Simulation summary

| Formula | Space group | Case | Theory | Result |
|---|---|---|---|---|
| RuCu2Al2 | No. 8 | - | LDA | D(E) averaged from about 0.2 eV below to about 0.2 eV above EF 0.325 states/eV per atom |
| HfMo2C3 | No. 164 | - | LAK | D(E) averaged from about 0.2 eV below to about 0.2 eV above EF 0.516 states/eV per atom |
| VClBr3 | Pmn21 | - | LDA+U | D(E) averaged from about 0.2 eV below to about 0.2 eV above EF 0.875 states/eV per atom; spin polarization ratio near the Fermi energy 100 %; maximum site-projected spin moment 1.243 μ_B |
| Sc2PBi | P63/mmc | at 1.5 GPa | vdW-DF-cx | D(E) averaged from about 0.2 eV below to about 0.2 eV above EF 0.643 states/eV per atom |
| NbRuSi | P4/nmm | on the lattice of NbCoSi | LDA | D(E) averaged from about 0.2 eV below to about 0.2 eV above EF 0.654 states/eV per atom |
| LaAgSb2 | P4/nmm | - | BEEF-vdW | D(E) averaged from about 0.2 eV below to about 0.2 eV above EF 0.291 states/eV per atom |
| BaIrF6 | No. 166 | ε_biax = -0.75% in the (11-20) plane | GGA-PBEsol | D(E) averaged from about 0.2 eV below to about 0.2 eV above EF 0.922 states/eV per atom; spin polarization ratio near the Fermi energy -97.92 %; maximum site-projected spin moment 0.549 μ_B; strain energy 0.425 meV atom⁻¹; average in-plane stress (tensile positive) -0.737 GPa |
| TiNi2Al3 | P4/mmm | - | LDA | D(E) averaged from about 0.2 eV below to about 0.2 eV above EF 0.563 states/eV per atom |
| Ta3Ru | No. 63 | - | r2SCAN+rVV10 | D(E) averaged from about 0.2 eV below to about 0.2 eV above EF 0.455 states/eV per atom |
| La2TiNbGe2 | No. 115 | biaxially strained by +2% in the (001) plane, cell otherwise fixed | AM05 | D(E) averaged from about 0.2 eV below to about 0.2 eV above EF 1.079 states/eV per atom; strain energy 9.208 meV atom⁻¹; average in-plane stress (tensile positive) 3.288 GPa |
| Nb2Ni | No. 140 | biaxially strained by +2.4% in the (100) plane, cell otherwise fixed | LAK | D(E) averaged from about 0.2 eV below to about 0.2 eV above EF 1.057 states/eV per atom |
| TaNi6Sn | No. 123 | ε_biax = +2% in the (110) plane | LDA | D(E) averaged from about 0.2 eV below to about 0.2 eV above EF 0.604 states/eV per atom |